crystal  symmetry  system  functional  remark  result
NCCN* → 2 CN* on Ru(10$\bar{1}$5)  -  -  rev-vdW-DF2  this method missed its lab check  activation barrier from the adsorbed reactant 0.21 eV
hydroxylated monoclinic HfO2(001), with 7.6 bridging OH per nm²  -  reaction O-H* + O-Hf(NMe2)3* → (O)2Hf(NMe2)2* + HNMe2 (later ligand exchange; following O-H* + Hf(NMe2)4 → O-Hf(NMe2)3* + HNMe2; the grafted Hf is bonded to two O and one OH of the surface), 1.06 nm² cell  transition-state theory on HSE06-D3(BJ)//r2SCAN+rVV10  r2SCAN+rVV10 missed its lab check on barriers  log10 of the rate constant of crossing the barrier in s⁻¹ (100 °C) 8.3; log10 of the rate constant of crossing the barrier in s⁻¹ (200 °C) 9.4; log10 of the rate constant of crossing the barrier in s⁻¹ (300 °C) 10.0; log10 of the rate constant of crossing the barrier in s⁻¹ (400 °C) 10.5
β-trisilicon tetranitride  P6$_3$/m  Si-site Pt, total magnetic moment 0 μB for q = 0 and 1 μB for q = -1  HISS  a lower electronic state was found; such values missed their lab check  vertical emission energy if radiative (electron capture at charge 0) 3.38 eV; vertical photoionization energy (electron release from charge -1) 5.12 eV; vertical emission energy if radiative (hole capture at charge -1) 1.51 eV; vertical photoionization energy (hole release from charge 0) 3.24 eV
aniline adsorbed on bare monoclinic WO3(001)  -  not dissociated, surface concentration 0.92E14 cm-2  HSE06-D3//r2SCAN+rVV10  -  adsorption energy (negative if bound) -1.50 eV
non-crystalline In-Zn oxide of metal composition In:Zn = 2:1  -  O atom (bonded to 3 In and 1 Zn; 2.77 Å from the defect) at interstitial H (charge +1; as a hydroxyl; nearest metals Zn at 2.7 Å, In at 2.7 Å, In at 2.9 Å, Zn at 3.0 Å and In at 3.2 Å)  r²SCAN  not checked against measurements; a learned potential made the glass; without the cell's charged background, about 0.2 eV higher per unit of positive charge; with the core hole its sign may differ  initial-state O 1s binding-energy shift (relative to its element's mean in the defect-free film) -0.21 eV; initial-state O 1s binding-energy shift (relative to the same atom without the defect) -0.12 eV
non-crystalline Ga-Zn oxide of metal composition Ga:Zn = 2:1  -  O atom (bonded to 2 Ga; 1.45 Å from the defect) at interstitial H (charge +1; as a hydroxyl; nearest metals Ga at 2.2 Å, Ga at 2.3 Å, Ga at 2.6 Å, Ga at 2.8 Å and Ga at 3.4 Å)  LAK on r2SCAN geometries  such values missed their lab check; a learned potential made the glass  quadrupole coupling C_Q of ¹⁷O -4.82 MHz
rutile TiO2 with 2 Al for Ti and 1 O vacancy in 16 formula units  -  one quasi-random cell, stress-free, space group Cm, the ideal rutile cell's axes a ≤ b  r2SCAN+rVV10  this method missed its lab check; the cell is polar, so this may be a frozen ferroelectric's response; undoped rutile TiO2 comes out much too soft  soft-mode frequency along a 60 cm-1; soft-mode frequency along b 60 cm-1; soft-mode frequency along c 81 cm-1; soft-mode share of the ionic permittivity along a 0.62; soft-mode share of the ionic permittivity along b 0.62; soft-mode share of the ionic permittivity along c 0.27
the gas-phase dissociation Al(vinyl)Cl → Al(vinyl) + Cl  -  -  CCSD(T)//ωB97X-D3(BJ)  not checked against measurements  bond dissociation energy at 0 K 3.52 eV
extra Cu atom in organosilicate glass (SiCOH) with CH$_2$ as a quarter of its bridges  -  charge state -1, E$_F$ at midgap, averaged over the lowest-energy site of each cell  r²SCAN  not checked against measurements; the glass is a bond-switching model  solution energy (against bulk Cu) 3.21 eV; solution energy (against a free Cu atom) -0.69 eV
bare W(110)  -  reaction HfCl4 → HfCl3* + Cl* at a full inhibitor layer of benzaldehyde (bound by benzaldehyde → C7H5O* + ½ H2; 2.0 per nm²), less one molecule per cell,, 1.48 nm² cell, gas at 10 Pa  transition-state theory on rev-vdW-DF2//r2SCAN+rVV10  not checked against measurements; with estimated vibrations  log10 of the rate constant of the reaction from the adsorbed state in s⁻¹ (250 °C) 11.8
bare Mo(110)  -  bis(acetylacetonato)dioxomolybdenum adsorbed, 1.54 nm² cell  RPBE//r2SCAN+rVV10  not checked against measurements; the adsorbed molecule has a nearly broken bond  molecular adsorption energy (negative if bound) -2.37 eV
c-indium sesquioxide  -  defect pair of In-site Ga and the O self-interstitial, charge +2, C1 symmetry, local vibrational mode: the highest of 2  r²SCAN  -  share of the mode's kinetic energy (on the defect's O) 0.53; share of the mode's kinetic energy (on an O 1.45 Å from the defect's O, the higher in share of 2 such) 0.24; share of the mode's kinetic energy (on an O 1.45 Å from the defect's O, the lower in share of 2 such) 0.23; angle of the motion from a ⟨111⟩ direction (for the defect's O) 22 degrees
wurtzite GaN with B on 8.33% of the cation sites  -  (0001) film at -3% biaxial strain, one quasi-random Ga44B4N48 cell  r²SCAN  the same calculation in HSE06 missed its lab check  calculated band gap (counting any defect levels) 2.6 eV
amorphous In-Ga-Zn oxide (In:Ga:Zn = 3:1:2)  -  Zn atom (with a share of the trapped electrons; neighbours O at 1.98, 1.99 and 2.04 Å; nearest metal Ga at 2.42 Å; 2.37 Å from the defect) at interstitial H (charge -1; as a hydroxyl; nearest metals Zn at 2.4 Å, Zn at 2.4 Å, Zn at 2.5 Å, In at 2.8 Å and In at 2.9 Å)  LAK on r2SCAN geometries  such values missed their lab check; a learned potential made the glass; metals trap two of the electrons, and in HSE06 such forms are almost never as stable as charge +1; the sign means little, as η is near 1  quadrupole coupling C_Q of ⁶⁷Zn -12.3 MHz; field-gradient asymmetry η 0.89
an O vacancy in amorphous InGaZnO4 of low density (5.53 g/cm³)  -  168-atom sample no. 4  HISS  a learned potential made the glass; not checked against measurements; corrected for the glass's own relaxation  transition level below conduction band (+2/0, between each charge's most stable site) 0.46 eV
short-circuited Pt(001)/PbTiO$_3$(001)/Pt(001) capacitor with a tetragonal P4mm film  -  17 cation planes thick, ending in TiO2, fcc Pt strained to fit the film, abrupt single-domain model, with Sn in place of all the outermost cations at its top interface, polarized away from the top interface  PBEsol on r2SCAN+rVV10 geometries  not checked against measurements  out-of-plane electric field in the film (negative if it opposes the polarization) -0.9 MV/cm
bare, unpassivated (110) RuAl  -  Cl atom (bonded to P, and to Ru of the surface) of intact adsorbed PCl3, 1.00 nm⁻² coverage  r2SCAN+rVV10  at best metastable, as a reacted form is lower  bond length Cl-P 2.25 Å; bond length Cl-Ru (to the surface) 2.46 Å; height above the adsorbate-free surface's top heavy atom 2.5 Å
the gas-phase reaction HfCpCl3 + SiF(OSiH3)3 → HfCpCl2F + SiCl(OSiH3)3  -  second reactant: a molecular model of a fluoride; surface modeled: silica  ωB97X-D3(BJ)  another of the model's groups binds in the highest saddle, which may lie too low  activation entropy at 298 K and 1 bar (from separated reactants, singlet path) -252.3 J/(mol K); zero-point contribution to the activation enthalpy (from separated reactants, singlet path) 6.8 kJ/mol
gaseous Ga(NEtMe)3  -  name: tris(ethylmethylamido)gallium  ωB97M-V//ωB97X-D3(BJ)  not checked against measurements  adiabatic ionization energy 7.13 eV; adiabatic electron affinity 0.09 eV; anion vertical detachment energy 1.22 eV
Al-doped polar orthorhombic ZrO$_2$ (Pca2₁) with Al on 6.25% of cation sites, compensating vacancies on 1.56% of O sites, and the dopants filling adjacent cation planes normal to b in turn  -  fully relaxed (zero stress), Zr$_{30}$Al$_2$O$_{63}$ supercell, single ferroelectric domain, Voigt axes 1 ∥ long lattice vector and 3 ∥ P counted from fluorite  r²SCAN  not checked against measurements  piezoelectric constant e33 -1.64 C/m²; piezoelectric constant e31 -2.04 C/m²; piezoelectric constant e32 -1.80 C/m²; piezoelectric constant e15 -0.27 C/m²; piezoelectric constant e24 0.88 C/m²
F solute at the fcc Rh Σ3 (112)[1$\bar{1}$0] STGB  -  sitting substitutionally on Rh positions, solute excess counted as 1.41 solute atoms per nm²  r²SCAN  -  shortest F-Rh distance 2.12 Å; Bader charge of the F solute -0.67 e; expansion normal to the boundary, relative to the clean one -0.01 Å
K–Ag pair (neutral atoms, isolated)  -  state: lowest found, ratio: interaction energy / unscreened nuclear repulsion energy  scalar-relativistic r2SCAN  not checked against measurements  screening function (0.6 Å apart) 0.0432; screening function (0.7 Å apart) 0.0296; screening function (0.8 Å apart) 0.0199; screening function (0.9 Å apart) 0.0137; screening function (1 Å apart) 0.00969; screening function (1.1 Å apart) 0.00697
reactant complex (RC) for the ligand-exchange reaction PtF$_6$ + AlH$_3$ → PtHF$_5$ + AlH$_2$F in the gas phase  -  triplet state  r2SCAN-D4//ωB97X-D3(BJ)  not checked against measurements; strong spin-orbit coupling is left out  enthalpy at 298 K relative to the separated reactants -296.8 kJ/mol
gaseous SiEt2Cl  -  name: chlorodiethylsilicon  ωB97X-D3(BJ)  -  Hirshfeld charge on the Si atom 0.28 e; Hirshfeld charge on each ethyl ligand -0.06 e; Hirshfeld charge on the Cl atom -0.16 e; Hirshfeld spin population on the Si atom 0.72; Hirshfeld spin population on each ethyl ligand 0.1; Hirshfeld spin population on the Cl atom 0.09